Calculated properties

| crystal | symmetry | system | theory | remark | result |
|---|---|---|---|---|---|
| the aqueous equilibrium [FeCl2(H2O)4] ⇌ [FeCl2(OH)(H2O)2]⁻ + H2O + H⁺ | - | - | ωB97M-V/SMD//B3LYP-D4 with no outer waters and a literature proton hydration energy | this method missed its lab check; the method's mean absolute error on like measurements is 4.1 log units | pKa at 25 °C 6.5; standard Gibbs energy of reaction at 25 °C 37.0 kJ/mol |
| Bi3SbTe6 | R-3m, No. 166 | P atom occupying a Te lattice site, ordered alloy, Wyckoff 6c, site NN: 3 Bi, d_avg = 3.07 Å | DD-RSH-CAM + a hydrogenic model with r²SCAN's band mass | spin-orbit coupling matters here, and is left out; this method missed its lab check | transition level above valence band (0/-1) 0.00 eV; transition level below conduction band (0/-1) 0.56 eV |
| reaction AlH2* → AlH* + H* on Al-terminated D023-ZrAl3(110) | - | - | harmonic transition-state theory on RPBE//rev-vdW-DF2 | - | log10 of the forward rate constant in s⁻¹ (200 °C) 11.0; log10 of the forward rate constant in s⁻¹ (300 °C) 11.5; log10 of the forward rate constant in s⁻¹ (400 °C) 11.8; log10 of the backward rate constant in s⁻¹ (300 °C, per site at unit coverages) 11.2 |
| Ga_Si defect near the interface of SiO2 with the polar faces of GaN | - | 3.8 Å into amorphous SiO2 from interface 2 (N face, (000-1), of GaN), site bonded to 4 O | HSE06 | one site in one model | net spin moment (charge state -1) 0.00 μB; length of the Ga atom's shortest bond, to O (charge state -1) 1.770 Å; intrinsic atomic orbital (IAO) charge of the Ga atom (charge state -1) 1.24 e |
| amorphous indium gallium oxide with an atomic In:Ga ratio of 3:1 | - | O atom (neighbours Ga at 1.82 Å (which has 4 O), Ga at 1.84 Å (5 O), In at 2.14 Å (6 O)), melt-quench model no. 7, without defects | HSE06 ΔSCF on r²SCAN geometries | not checked against measurements; a learned potential made the glass | core-level O 1s binding-energy shift (relative to its element's mean in the defect-free film) 0.01 eV |
| reaction Ru(Me-amd)2(CO)2* → Ru(Me-amd)(CO)2* + Me-amd* on Al-terminated RuAl(100) precovered with 2.5 CH3 per nm² | - | 1.61 nm² cell, Me-amd: N,N'-dimethylacetamidinate | optB88-vdW//rev-vdW-DF2 | the same calculation in rev-vdW-DF2 missed its lab check on clean surfaces' barriers; the barrier may be far too high, as the path may not begin at the reactant's lowest pose; DFT didn't follow the whole path | activation barrier from the adsorbed reactant 0.91 eV |
| Al substituting for Mo at the coincidence interface of tetragonal MoSi2(110) with β-Si3N4(0001) | - | one solute atom per 0.53 nm², matched at 3:1 surface cells, rotated by 29.9°, Si3N4 strained by 3.1% and 2.8% | RPBE | the same calculation in r2SCAN missed its lab check; an idealized interface, with no sites tried inside the Si3N4; the fracture surfaces are metastable; holds only for this coverage, as the guest rebuilds the face; includes a transfer of charge that parted faces wouldn't have | Rice-Wang change in the work of separation per solute atom (negative if embrittling) (solute on the Si3N4 fracture surface) -0.75 eV |
| Ru(0001), with a quarter layer of O in hcp hollows (2×2) | - | band of the C-C stretch of CH bonded to two C and Pt (mixed with the bend of CH bonded to two C and Pt; C-C stretch of CH3 bonded to C; the highest in wavenumber of 3 such; one mode per cell) at the reacting site after the step Pt(MeCp)Me3 → Pt(MeCp)Me2* + Me*, 1.0 nm² cell | PBEsol | the product may have lower forms | mean length of the stretching bonds 1.427 Å |
| the reaction SiHF3* → SiF3* + H* on Pt(111) | - | - | RPBE//rev-vdW-DF2 | the path may rise further; it probably has a faster way to split; only an estimate, as no saddle converged; the reactant is unbound in this method, so this means little | activation barrier from the adsorbed reactant 0.61 eV |
| reaction Pt(CH3)3(Cp)* → Pt(CH3)3* + (Cp)* on Si-terminated PtSi(011) (axes b < a < c) precovered with 2.5 H per nm² | - | supercell area of 1.58 nm² | r²SCAN+rVV10//rev-vdW-DF2 | the same calculation in rev-vdW-DF2 missed its lab check on clean surfaces' barriers; the path may rise further; only an estimate, as no saddle converged | activation barrier from the adsorbed reactant 0.35 eV |
| ZrSiO4 | I41/amd, No. 141 | interstitial Pd atom | DD-RSH-CAM | - | distance from the Pd atom to its nearest neighbour, O (charge +4) 1.93 Å; distance from the Pd atom to its nearest neighbour, O (charge +3) 1.93 Å; distance from the Pd atom to its nearest neighbour, O (charge +2) 2.07 Å; distance from the Pd atom to its nearest neighbour, O (charge +1) 2.03 Å; distance from the Pd atom to its nearest neighbour, O (charge 0) 2.10 Å; distance from the Pd atom to its nearest neighbour, Si (charge -2) 2.22 Å |
| diamond (C) | - | substitutional Be atom next to a substitutional Ge atom, charge -1, spin 1/2, about C3v symmetry, nucleus: C with 3 C at 1.51 to 1.53 Å and 1 Be at 1.61 Å, 2.52 Å from the atom with the most spin, mean of 3 alike | PBEsol on HSE06 geometries | - | isotropic ¹³C hyperfine coupling a 14.3 MHz; axial ¹³C hyperfine coupling b (A∥ = a + 2b) 7.94 MHz; net spin on the atom (in its Voronoi cell) 0.066 electrons |
| gas-phase protolysis SiH(N(CH3)2)3 + HCl → SiHCl(N(CH3)2)2 + HN(CH3)2 | - | - | PW6B95-D3(BJ)//ωB97X-D3(BJ) | - | reaction enthalpy at 298 K -46.2 kJ/mol |
| a-SiO2 surface at a coverage of 4.1 OH/nm² | - | band of the bend of OH bonded to Hf and Si (mixed with the Si-O stretch of OH bonded to Si; one mode per cell) at the reacting site before the step O-H* + O-Hf(OMe)3* → (O)2Hf(OMe)2* + MeOH (earlier: Hf(OMe)4 monomer binds at O-H and loses OMe as MeOH), 1.5 nm² surface cell | PBEsol | not checked against measurements; one small patch, and a learned potential made the glass | infrared intensity (per cell, field normal to the surface) 73 km/mol |
| surface reaction of adsorbed AlH3Cl with adsorbed Cu, giving adsorbed AlH2Cl and CuH, on the mixed Al/Cu-terminated (101) face of θ-CuAl2 | - | - | harmonic transition-state theory on optB88-vdW//rev-vdW-DF2 | the same calculation in rev-vdW-DF2 missed its lab check on barriers; the saddle is only one stage's, and another may be higher; DFT didn't follow the whole path | log10 of the forward rate constant in s⁻¹ (200 °C, per site at unit coverages) 10.4; log10 of the forward rate constant in s⁻¹ (300 °C, per site at unit coverages) 10.8; log10 of the forward rate constant in s⁻¹ (400 °C, per site at unit coverages) 11.1; log10 of the backward rate constant in s⁻¹ (300 °C, per site at unit coverages) 9.0 |
| TaN | P-6m2, No. 187 | vacancy-assisted Ge migration, substituting for N, as a complex with a vacant N site | r2SCAN | not checked against measurements; activation energies built on it missed their lab check | migration barrier (within the (001) plane) 4.79 eV; upper bound on the migration barrier (in all three dimensions) 7.67 eV; top of the highest hop in which the guest moves (above the lowest guest-vacancy pair) 3.81 eV |
| TaC | Fm-3m, No. 225 | freestanding 0.47-nm-thick (110)-oriented thin film, number of atomic layers N = 3 | PBEsol on rescaled r²SCAN geometries | - | density of states at the Fermi level 0.512 states/(eV atom) |
| Sb on the Si site at the coincidence interface between tetragonal MoSi2(110) and N-terminated TaN(0001) in the WC structure | - | solute coverage 1 atom per 0.71 nm², 4:9 coincidence cell, 0.1° rotation, TaN strained 2.8% and 2.5% | r2SCAN | this method missed its lab check; an idealized interface, with no sites tried inside the TaN; the host has moments that may be an artifact; the fracture surfaces are metastable | Rice-Wang change in the work of separation per solute atom (negative if embrittling) (solute on the TaN fracture surface) -1.22 eV; change in the work of separation per area (solute on the TaN fracture surface) -0.28 J/m² |
| an adatom of Pt on free-standing monolayer 1T-ZrS2 | - | - | dielectric-dependent range-separated hybrid r²SCAN | such values missed their lab check | transition level above valence band (0/-1) 2.51 eV; transition level below conduction band (0/-1) 0.35 eV; transition level relative to the vacuum level (0/-1) -5.00 eV; transition level above valence band (-1/-2) 2.90 eV; transition level below conduction band (-1/-2) -0.04 eV; transition level relative to the vacuum level (-1/-2) -4.61 eV |
| single Na atom adsorbed on the H-passivated Ge(100)-2×1 surface with one H per dimer atom | - | - | transition-state theory on PBEsol with r²SCAN+rVV10's prefactor | the same calculation in r2SCAN+rVV10 missed its lab check on barriers; it lies within the top layers, so is no ordinary adatom; only a scale, as the barrier is under 3 kT | rate per path of hopping in the easiest direction (25 °C) 4.2e+11 s⁻¹; rate per path of hopping in the easiest direction (100 °C) 6e+11 s⁻¹; rate per path of hopping in the easiest direction (250 °C) 8.9e+11 s⁻¹; rate per path of hopping in the easiest direction (400 °C) 1.1e+12 s⁻¹ |
| hydroxylated wurtzite ZnO(0001), with 5.6 bridging OH per nm² | - | surface O atom (bonded to H and Zn, and to C of the adsorbate; donating an H bond to O; 0.7 Å above the adsorbate-free surface's top heavy atom) beside intact adsorbed C2H4, coverage 0.92 per nm² | PBEsol ΔSCF on r²SCAN+rVV10 geometries | the slab has an unscreened polarization field; the slab's own field lowers the top's lines by roughly 0.2 eV against the substrate's; a bond of the surface opens | core-level O 1s binding energy (from the vacuum level of the adsorbate-free surface, calibrated to one measured line) 535.49 eV; core-level O 1s binding-energy shift (relative to the substrate's own line) 1.97 eV |
| Si vacancy with added H near the interface of Si4O5N2 on Si(001) | - | 1.0 Å on the silicon side of interface no. 1 | TASK | one site in one model; shallow levels aren't counted; the passivant doesn't stay bonded at the defect; the defect moves or rebonds away from this site | stable charge with the Fermi level at the VBM of Si 1 e; stable charge with the Fermi level at the CBM of Si -1 e |
| gaseous Mo(NHSi(NH2)3)(N(CH3)2)3 | - | - | r²SCAN-D4//ωB97X-D3(BJ) | a ground state's spin is unsure | energy of the triplet relative to the singlet -3.1 kJ/mol |
| In-Ga-Zn oxide (amorphous, 4:1:1 metal atomic ratio) | - | In atom (bonded to 6 O; 3.83 Å from the defect) at an O vacancy (charge +2; the missing O was bonded to 3 In and 2 Zn; nearest metals In at 2.3 Å, Zn at 2.5 Å, In at 2.5 Å, Zn at 2.5 Å and In at 2.6 Å) | r2SCAN | such values missed their lab check, which had only other elements; a learned potential made the glass; includes a lasting rearrangement of the glass; the sign means little, as η is near 1 | quadrupole coupling C_Q of ¹¹⁵In 153 MHz; field-gradient asymmetry η 0.94 |